Simulation summary

r²SCAN predicts that a defect pair of a Ca atom occupying an Al lattice site and Cu at an interstitial site (Ca_Al–Cuᵢ) in sapphire (Al₂O₃) (lowest-energy configuration for each charge state) (remark: the supercell may bias an open shell's anisotropy; not checked against measurements) has a lowest principal value of the force dipole tensor at defect charge q = +1, Fermi level at the top of the valence band (positive when it dilates the crystal) of 31.1 eV, a P_2 (principal elastic dipole components ordered P_1 ≤ P_2 ≤ P_3, positive = expansive), q = +1, E_F = E_VBM of 33.4 eV and a maximum principal elastic dipole, charge +1, E_F − E_VBM = 0 (positive for expansion) of 47.5 eV. DD-r2SCAN predicts that a defect pair of an Al atom occupying a Hf lattice site and an Al atom occupying a Hf lattice site (AlHf–AlHf) in m-HfO₂ (lowest-energy configuration for each charge state) (remark: not checked against measurements) has a lowest principal value of the force dipole tensor at defect charge q = -2, Fermi level at the top of the valence band (positive when it dilates the crystal) of -23.2 eV, a P_2 (principal elastic dipole components ordered P_1 ≤ P_2 ≤ P_3, positive = expansive), q = -2, E_F = E_VBM of -4.6 eV and a maximum principal elastic dipole, charge -2, E_F − E_VBM = 0 (positive for expansion) of -1.5 eV. HSE06 predicts that a defect pair of a Fe atom occupying a Ga lattice site and a Zn atom occupying a Ga lattice site (FeGa–ZnGa) in GaN (lowest-energy configuration for each charge state) (remark: not checked against measurements) has a lowest principal value of the force dipole tensor at defect charge q = -1, Fermi level at the top of the valence band (positive when it dilates the crystal) of 3.1 eV, a P_2 (principal elastic dipole components ordered P_1 ≤ P_2 ≤ P_3, positive = expansive), q = -1, E_F = E_VBM of 3.1 eV and a maximum principal elastic dipole, charge -1, E_F − E_VBM = 0 (positive for expansion) of 4.6 eV. HSE06 predicts that Sb at an interstitial site (Sbᵢ) in cubic Y₂O₃ (lowest-energy structure on the migration pathway) (remark: a rival form or path lies close; not checked against measurements) has a lowest principal value of the force dipole tensor at defect charge q = -1, Fermi level at the top of the valence band (positive when it dilates the crystal) of 13.6 eV, a P_2 (principal elastic dipole components ordered P_1 ≤ P_2 ≤ P_3, positive = expansive), q = -1, E_F = E_VBM of 31.1 eV and a maximum principal elastic dipole, charge -1, E_F − E_VBM = 0 (positive for expansion) of 36.2 eV. HSE06 predicts that a defect pair of a Ge atom occupying a Zr lattice site and a Mg atom occupying a Zr lattice site (GeZr–MgZr) in baddeleyite (ZrO₂) (lowest-energy configuration for each charge state) (remark: not checked against measurements) has a lowest principal value of the force dipole tensor at defect charge q = -2, Fermi level at the top of the valence band (positive when it dilates the crystal) of -13.8 eV, a P_2 (principal elastic dipole components ordered P_1 ≤ P_2 ≤ P_3, positive = expansive), q = -2, E_F = E_VBM of -4.0 eV and a maximum principal elastic dipole, charge -2, E_F − E_VBM = 0 (positive for expansion) of 3.0 eV. DD-r2SCAN gives Be on Si's site next to vanadium (V, which isn't a vacancy) on Si's site in 4H-SiC (P63mc) (in its lowest form at each charge) (remark: not checked against measurements) a lowest principal value of the force dipole tensor at defect charge q = -1, Fermi level at the top of the valence band (positive when it dilates the crystal) of -0.8 eV, a P_2 (principal elastic dipole components ordered P_1 ≤ P_2 ≤ P_3, positive = expansive), q = -1, E_F = E_VBM of 1.7 eV and a maximum principal elastic dipole, charge -1, E_F − E_VBM = 0 (positive for expansion) of 3.7 eV. r²SCAN gives a defect pair of a Ge atom occupying a Si lattice site and a Mg atom occupying a Si lattice site (GeSi–MgSi) in alpha-quartz SiO₂ (P3₂21, no. 154) (lowest-energy configuration for each charge state) (remark: not checked against measurements) a lowest principal value of the force dipole tensor at defect charge q = -2, Fermi level at the top of the valence band (positive when it dilates the crystal) of 1.3 eV, a P_2 (principal elastic dipole components ordered P_1 ≤ P_2 ≤ P_3, positive = expansive), q = -2, E_F = E_VBM of 3.2 eV and a maximum principal elastic dipole, charge -2, E_F − E_VBM = 0 (positive for expansion) of 7.7 eV.